Relaxed structures from a DFT study of the gas-phase ligand exchange Al(CH3CH(CH3)O)(CH3)2 + SiCl(CH3)3 → Al(CH3)2Cl + Si(CH3)3(OCH(CH3)2)

They can include metastable forms and fragments. Learned potentials proposed many of the starting structures.

The products' complex (1 Al, 8 C, 1 Cl, 22 H, 1 O and 1 Si atoms, singlet), relaxed in ωB97X-D3(BJ):
34
pbc="F F F"
Al -0.874 -1.604 0.41
C -0.741 -2.232 2.265
H 0.258 -2.641 2.497
H -1.028 -1.551 3.08
H -1.438 -3.089 2.32
C -0.09 -2.872 -0.869
H -0.032 -3.858 -0.375
H 0.942 -2.611 -1.163
H -0.674 -3.009 -1.792
C 1.602 0.302 1.994
H 1.261 -0.615 2.492
H 2.433 0.052 1.318
H 1.975 0.997 2.762
C 0.47 0.958 1.223
H 0.862 1.874 0.753
C -0.741 1.334 2.059
H -0.439 2.066 2.825
H -1.525 1.781 1.434
H -1.166 0.458 2.565
O 0.071 0.079 0.113
C -0.485 -0.274 -2.76
H 0.21 -1.102 -2.948
H -1.482 -0.683 -2.549
H -0.551 0.334 -3.679
Si 0.104 0.864 -1.426
C -1.001 2.356 -1.326
H -0.679 3.098 -0.581
H -1.015 2.856 -2.308
H -2.03 2.043 -1.091
C 1.886 1.324 -1.729
H 1.976 1.773 -2.732
H 2.288 2.049 -1.006
H 2.523 0.426 -1.709
Cl -2.869 -0.883 -0.066

The reactants' complex (1 Al, 8 C, 1 Cl, 22 H, 1 O and 1 Si atoms, singlet), relaxed in ωB97X-D3(BJ):
34
pbc="F F F"
Al 0.331 1.803 -0.132
C 1.531 2.264 -1.601
H 1.777 1.391 -2.229
H 1.069 3.016 -2.266
H 2.48 2.694 -1.238
C -0.004 3.008 1.374
H -0.586 2.523 2.177
H 0.939 3.365 1.822
H -0.566 3.905 1.061
C -3.039 1.639 -0.17
H -2.608 2.502 0.361
H -3.128 1.896 -1.238
H -4.051 1.463 0.232
C -2.156 0.403 -0.007
H -2.077 0.182 1.079
C -2.769 -0.81 -0.703
H -2.122 -1.694 -0.591
H -3.762 -1.051 -0.29
H -2.877 -0.605 -1.78
O -0.868 0.627 -0.537
C 3.2 -2.594 0.88
H 3.126 -3.652 0.578
H 3.378 -2.559 1.965
H 4.07 -2.154 0.371
Si 1.635 -1.701 0.423
C 1.376 -1.611 -1.405
H 1.232 -2.63 -1.801
H 0.485 -1.009 -1.634
H 2.249 -1.167 -1.907
C 0.172 -2.33 1.372
H -0.693 -1.668 1.23
H 0.399 -2.387 2.447
H -0.103 -3.339 1.022
Cl 1.96 0.279 1.136
